According to constrained RPA (on r²SCAN's bands without spin), Ca₄VO₅ (R-3m) (bands: r2scan) has an on-site Coulomb repulsion U in the frontier d bands from constrained RPA of 3.9 eV, an intra-atomic exchange parameter J_cRPA for the frontier d states of 0.43 eV, a U_cRPA/W for the frontier d states of 2.69 and an energy needed to transfer an electron from one ion to another, normalized by its orbitals' broadening from hopping of 2.81.
At the constrained RPA (on r²SCAN's bands without spin) level, CaAgF₄ (I4/mcm) (bands: r2scan) shows an on-site Coulomb repulsion U in the frontier d bands from constrained RPA of 4.9 eV, a U_cRPA/W for the frontier d states of 10.59 and an energy needed to transfer an electron from one ion to another, normalized by its orbitals' broadening from hopping of 12.76.